Calculated properties

transition-state theory with Eckart tunneling on ωB97M-V//ωB97X-D3(BJ) predicts that the gas-phase abstraction SnCl4 + CH3 → SnCl3 + CH3Cl has a log₁₀[k∞(100 °C)/(cm³ molec⁻¹ s⁻¹)] of -19.6, a log₁₀[k∞(200 °C)/(cm³ molec⁻¹ s⁻¹)] of -18.0, a log₁₀[k∞(300 °C)/(cm³ molec⁻¹ s⁻¹)] of -17.0 and a log₁₀[k∞(400 °C)/(cm³ molec⁻¹ s⁻¹)] of -16.3.
ωB97X-D3(BJ) predicts that gaseous TaCl4(acac)⁻ (doublet, anion of: (acetylacetonato)tetrachlorotantalum) has a Ta Hirshfeld charge of 0.58 e, a lowest Hirshfeld partial charge on any Cl atom of -0.30 e, a most positive stockholder (Hirshfeld) charge of any Cl atom of -0.29 e, a Hirshfeld charge on the 2,4-pentanedionato ligand of -0.39 e, a Hirshfeld spin density on Ta of 0.28 and a least positive Hirshfeld spin population of any chlorine atom of 0.01.
hybrid DFT (HSE06) predicts that O on N's site next to a vacancy of N in wurtzite AlN (P63mc) (in its lowest form at each charge) (remark: its two charges lie on unlike sites or axes; not checked against measurements) has a (-/0) CTL above the VBM of 4.73 eV, a dε(0/-1)/dP, referenced to the VBM of 13 meV/GPa and a pressure coefficient of the (0/-1) transition level relative to the conduction band, as depth below the CBM of 30 meV/GPa.
HSE06 + Boltzmann transport with a constant mean free path gives FeB-type zirconium monosilicide (r2SCAN structure, axes b < c < a) (remark: the same calculation in r2SCAN missed its lab check; a component's sign depends on the scattering that is assumed) an ordinary Hall effect (OHE) coefficient in a weak a-axis magnetic field at 295 K (negative for electrons) of -5.91 ×10⁻¹⁰ m³/C, an ordinary RH at 295 K (H ∥ b, low-field limit, negative if electron-like) of -25.1 ×10⁻¹⁰ m³/C, an ordinary Hall resistivity per unit field ρH/B at 295 K for weak B along c (negative for electron-like conduction) of -1.11 ×10⁻¹⁰ m³/C and a directional mean of the ordinary Hall coefficient for ωcτ ≪ 1 at 295 K (RH < 0 for electrons) of -10.7 ×10⁻¹⁰ m³/C.
LC-ωPBE-D3(BJ)/SMD//B3LYP-D4 predicts that Si–Si bond breaking by F⁻ attack on SiH(SiH3)2-SiH3 in water (cluster model for Si) (3 further explicit waters, etchant at 1 mol/L, an alternative to the lowest path found, direct path with no adduct) (remark: this method missed its lab check) has an effective activation Gibbs energy at 25 °C (maximum rise above the lowest preceding minimum, reactants included) of 142.4 kJ/mol.
HSE06 (relaxed in HSE06) predicts that F interstitial in amorphous In-Ga-O (In:Ga = 3:1) (at a site where it rests at charge -1 as a fluoride ion, with F bonded to In at 2.13 Å, In at 2.22 Å, Ga at 2.33 Å, Fermi level at the conduction band minimum, against ½F2) (remark: a learned potential made the glass; not checked against measurements; one site in one model) has a formation energy in charge state -1 of -2.77 eV.
transition-state theory on rev-vdW-DF2//r2SCAN+rVV10 predicts that the reaction [C4H10O3P]H* + HfCl4 → [C4H10O3P]HfCl3* + HCl at a full inhibitor layer of butylphosphonic acid (bound by BuPO3H2 → PC4H10O3* + ½ H2; 5.7 per nm²), less one molecule per cell, on Ru (0001), bare (1.57 nm² cell, gas at 10 Pa) (remark: not checked against measurements; from a constrained structure, not a true saddle; the reference layer relaxed to a lower form; the top may be a constrained point on the way into the layer; with estimated vibrations) has a log10 of the forward rate constant from the adsorbed state (s⁻¹) at 250 °C of -5.8.
dielectric-dependent range-separated hybrid r2SCAN predicts that Ta on Mo's site beside an adatom of H in free-standing monolayer 2H-MoTe2 (remark: a charge is only barely stable) has a charge state with the lowest formation energy at midgap EF of 0.00 e, a q_max (stable charge states) of 1 e and a most negative stable charge state of -1 e.
r2SCAN + SOC + Boltzmann transport with a constant relaxation time gives IrMg3 (No. 185) (r2SCAN structure) (remark: the same calculation in r2SCAN missed its lab check on Hall coefficients for a constant mean free path; the mean Hall coefficient's sign depends on the scattering that is assumed) an ordinary Hall effect (OHE) coefficient in a weak a-axis magnetic field at 295 K (negative for electrons) of 0.532 ×10⁻¹⁰ m³/C, an ordinary Hall resistivity per unit field ρH/B at 295 K for weak B along c (negative for electron-like conduction) of 4.96 ×10⁻¹⁰ m³/C and a directional mean of the ordinary Hall coefficient for ωcτ ≪ 1 at 295 K (RH < 0 for electrons) of 2.01 ×10⁻¹⁰ m³/C.
PBEsol ΔSCF on r2SCAN+rVV10 geometries gives an O atom (bonded to C and Hf; accepting an H bond from N; one of 4 alike) of intact adsorbed Hf(OiPr)4 on NH2/NH-terminated β-Si3N4(0001) with 6.0 NH2 nm⁻² and 6.0 NH nm⁻² (coverage 0.67 per nm²) (remark: its lab check passed, but had no case like this) an O 1s binding energy (referenced to the vacuum level of the adsorbate-free surface, calibrated to one measured line) of 535.06 eV.
DFT (r2SCAN) gives an O atom (bonded to 2 In and 1 Ga at 1.87 to 2.24 Å) in a-InGaZnO4 (cooling rate 270 K/ps) (defect-free, quenched sample 2) (remark: such values missed their lab check; a learned potential made the glass) a nuclear quadrupole coupling constant C_Q of ¹⁷O of 4.29 MHz and a quadrupolar asymmetry of 0.58.
r2SCAN+rVV10 predicts that scandium-doped wurtzite GaN (16.7% of cation sites) ((0001) film at +3% biaxial strain, one quasi-random Ga40Sc8N48 cell) has a ρ of 5.416 g/cc, an effective frequency of polar phonons polarized perpendicular to c of 507 cm⁻¹ and an ω_eff,∥ of the polar phonons (∥ c) of 460 cm⁻¹.
hybrid DFT (HSE06) gives free-standing monolayer PdS2 (pentagonal) a calculated electronic band gap of 2.19 eV.
hybrid DFT (HSE06) predicts that substitutional F on the O site in amorphous In-Ga-O (In:Ga = 1:1) (at an O site originally bonded to Ga at 1.82 Å, In at 2.03 Å, Ga at 2.11 Å) (remark: a learned potential made the glass; not checked against measurements; one site in one model; the ion has left its site, so it's more like an interstitial near a neutral vacancy; includes a lasting rearrangement of the glass) has a (-/+) CTL below the CBM of -0.52 eV.
PBEsol on rescaled r2SCAN geometries gives nitrogen at an interstitial site in copper (Cu) (No. 225) (most stable site, N next to 6 Cu, N taken from NH3 with release of H2) (remark: the same calculation in r2SCAN missed its lab check on heats of solution) a solution energy E_sol excluding zero-point energy of 3.11 eV and an energy of solution corrected for zero-point vibrations using r2SCAN frequencies of 2.69 eV.
PBEsol on rescaled r2SCAN geometries gives a free-standing (111) slab, 0.78 nm thick, of ruthenium aluminide (RuAl) (No. 221) (9 atomic layers, both faces Al-terminated, with 6.5 F atoms/nm² adsorbed in an ordered layer on the top face) (remark: not checked against measurements) an E_ads per F atom (vs. ½ F2, negative = exothermic, ZPE excluded) of -4.05 eV.
a collision-limit estimate on CCSD(T)//PBE0-D3(BJ) gives the gas-phase reaction BCl3(NH2Me) → BCl3 + MeNH2 (remark: not checked against measurements) a maximum possible log10 k∞ at 200 °C, k∞ in s⁻¹ of 4.4, a maximum possible log10 k∞ at 300 °C, k∞ in s⁻¹ of 6.8 and a maximum possible log10 k∞ at 400 °C, k∞ in s⁻¹ of 8.5.
DFT (r2SCAN) gives zirconium diboride (ZrB2) (No. 191) (AlB2-type structure, in shear on (11-22) along [-1-123], other stresses relaxed) a d(Zr–B) of the most stretched bond at shear strain γ = 38.5% of 2.968 Å and a d(Zr–B) of the most stretched bond at shear strain γ = 42% of 3.036 Å.
r2SCAN+rVV10 predicts that the reaction La-O + H2O → La-OH + H-O of one molecule with one La-O bond in a-La2Si2O7 (at one 2.43 Å bond picked as typical, with the attacked La bonded to 8 O, and the leaving O to 1 Si and 2 La at angles of 108° and 157° to the bond) (remark: barely checked against measurements; a learned potential made the glass; other bonds change too; probably about 0.2 eV too low, to judge by coupled cluster on molecules; the search is unsure in glasses with a metal) has a ΔE‡ (relative to the separated gas molecule and glass) of 0.13 eV and an activation energy Ea from the lowest-energy pre-reaction state at the bond of 0.17 eV.
ωB97M-V/SMD//B3LYP-D4 gives HF2⁻-mediated Si–Si scission of Si(GeH3)2(OH)-SiH3 (a cluster representing SiGe) in aqueous medium (3 further explicit waters, etchant at 1 mol/L, associative path) (remark: this method missed its lab check; the change with temperature is unreliable) an effective activation Gibbs energy at 80 °C (maximum rise above the lowest preceding minimum, reactants included) of 85.6 kJ/mol and a log10 of the per-bond transition state theory rate in s⁻¹ at 80 °C in 1 M etchant of 0.2.
transition-state theory on optB88-vdW//r2SCAN+rVV10 predicts that the reaction [C4H7O]* + Hf(NMe2)4 → NMe2* + [C4H7O]Hf(NMe2)3* (Hf(NMe2)4 = tetrakis(dimethylamido)hafnium) at a full inhibitor layer of butanal (bound by butanal → C4H7O* + ½ H2; 5.6 per nm²) on pristine (100) surface of TiN (1.78 nm² cell, gas at 10 Pa) (remark: not checked against measurements; from a constrained structure, not a true saddle; the final products' energy is unknown; with estimated vibrations) has a base-10 logarithm of the per-site net rate in s⁻¹ at 150 °C, assuming no competing reactions of -41.6, a base-10 logarithm of the per-site net rate in s⁻¹ at 250 °C, assuming no competing reactions of -35.1 and a base-10 logarithm of the per-site net rate in s⁻¹ at 350 °C, assuming no competing reactions of -30.6.
DFT (r2SCAN) predicts that a copper atom occupying a nitrogen lattice site in TaTiN2 (No. 141) (an ordered alloy) has a q_Bader(Cu) of -1.29 e, a local magnetic moment on Cu of 0.0 Bohr magnetons, a trace of the relaxation volume tensor of 10.3 Å³, a minimum Cu-Ti distance of 2.26 Å and a minimum Cu-Ta distance of 2.34 Å.
scalar-relativistic r2SCAN predicts that an isolated pair of neutral Pd and Cd atoms (lowest electronic state found) has an energy of the second-lowest electron configuration found relative to the lowest at r = 1.2 Å of 0.16 eV and an energy of the second-lowest electron configuration found relative to the lowest at r = 1.3 Å of 0.57 eV.
HSE06 ΔSCF predicts that an As atom (bonded to 1 Ga at 2.47 Å, 1 As at 2.49 Å and 1 In at 2.65 Å; 2.3 Å from the defect's centre; 1.0 Å into the In0.5Ga0.5As from the interface) at a regular As-As bond with added H (charge +1; 1.4 Å into the In0.5Ga0.5As from the interface) in a stack of Al2O3 on As-terminated In0.5Ga0.5As(001) (remark: atoms' shifts narrowly missed their lab check; one small model of the interface; the alloy is an ordered stand-in) has an As 3d BE shift (reference: mean line position inside defect-free In0.5Ga0.5As) of 0.41 eV.